Calculated properties

| compound | space group | functional | volume [Å³ per atom] |
|---|---|---|---|
| Co₄Fe | R-3m, rhombohedral | GGA-PBEsol | 10.6 |